Crystal, Case, Functional, Remark, Result
"metal-insulator-metal stack (amorphous Al2O3, TiN(001) electrodes, O excess of 5.2 atoms/nm²)", N atom (bonded to 4 Ti at 1.96 to 2.05 Å; 4.7 Å from the defect's centre; in the electrode's outer plane) at Al on Ti's site (2.0 Å into the amorphous Al2O3 from the electrode's outer plane) in a stack, DFT (r2SCAN), "one small model of the interface; the stack has a lower, rebuilt form; includes a wider rearrangement of the stack; atoms move off their sites", ground-state Bader charge of N -1.60 e
aqueous Si(OH)3-CH=CH2, before the bond indicated by the dash is attacked, ωB97M-V/SMD//B3LYP-D4, -, Wiberg bond order (WBO) of the silicon–carbon bond to the leaving group 0.77; IAO atomic charge at the Si centre 1.85 e; IAO-derived partial atomic charge on the C being displaced -0.63 e; highest occupied MO energy -10.302 eV; ε_LUMO (orbital may be diffuse) 0.761 eV
P at the (11-22)[1-100] symmetric tilt grain boundary in hcp Ru, one solute atom per 0.95 nm², DFT (r2SCAN), not checked against measurements; the host has moments that may be an artifact, "E_seg^FS (substitutional site in bulk Ru → as-cleaved surface site, negative = bound) -2.88 eV"
clean W(110) surface, "N atom (in C6H17N3Si; bonded to 2 C and Si, and to W of the surface; N-C 1.47 to 1.48 Å, N-Si 1.85 Å, N-surface W 2.31 Å) of reacted SiH(NMe2)3 (split into C6H18N3Si (on W) and H (on W)), 0.88 nm⁻² coverage", PBEsol ΔSCF on r2SCAN+rVV10 geometries, not checked against measurements; other products may be lower, N 1s XPS chemical shift vs. gas-phase SiH[N(CH3)2]3 (N bonded to 2 C and Si) after adding the surface's pre-adsorption work function 0.26 eV